DFT results

Ti2InGa in P4/mmm, neutral oxygen in an interstitial position (O_i), 32-atom supercell, referenced to the pure elements by DFT-PBEsol → formation energy -3.08 eV
RbTlCdSe2 in C2/m by PET-OMat-S+D3(BJ) (machine-learned potential) → formation energy -0.71 eV per atom
Ti3Fe in Cmcm, neutral titanium monovacancy (V_Ti) (14-fold site), 24-atom host supercell by DFT-r2SCAN → density of states within about 0.4 eV of the Fermi level 1.173 states/eV per atom
Fr2HgF2Cl2 in I4/mmm, (100) facet, 12.4 Å thick film by r2SCAN+rVV10+SOC (remark: doubtful: it includes the strain energy of another functional's geometry) → surface energy 0.30 J/m²
SrCaSe2S2 in Pnc2 by DFT-PBEsol → formation energy -1.38 eV per atom
Zr2TiRh3 in Immm, neutral native rhodium interstitial (Rh_i), 36-atom host supercell by DFT-r2SCAN → density of states within about 0.4 eV of the Fermi level 0.556 states/eV per atom
CuAl2AsSe2 in I-4m2 by PET-OMat-S (machine-learned potential) → volume 22.6 Å³ per atom
Cr2Pt6B, slab model of the (111) surface, ca. 14 Å thick, in the ordered crystal's own setting, outermost Cr sites occupied by V by DFT-r2SCAN → density of states within about 0.2 eV of the Fermi level 0.753 states/eV per atom, spin polarisation near the Fermi level 58.06 %, largest spin moment on one atom 3.654 μB
TiSn3S6Se2 in R-3m, tellurium substitutional on selenium (Te_Se), substituted fraction x = 1/4 by PBEsol+DMFT → largest lasting moment of a d shell in the paramagnet 0.045 μB, largest instantaneous moment of a d shell 1.406 μB
Ca2GeP2 in Cmc21, (100) facet, 3.8 Å thick film by DFT-r2SCAN → mean distance to the nearest neighbour 2.575 Å, distance between the film's outermost nuclei 4.173 Å, shortest distance between two atoms 2.435 Å
ScPbIO6 in P312, (11-20) surface, 8.1 Å film by DFT-HSE06 (remark: doubtful: it includes the strain energy of another functional's geometry) → surface energy 0.99 J/m²
AgBi3O4Br2 in Amm2, Pb substituting for Bi (site 2 of 3), 1 in 9 by DFT-PBEsol (remark: doubtful: it relaxed to a cell whose proportions differ from the given one's by over 8%) → net spin moment of the cell 1 μB, largest spin moment on one atom 0.389 μB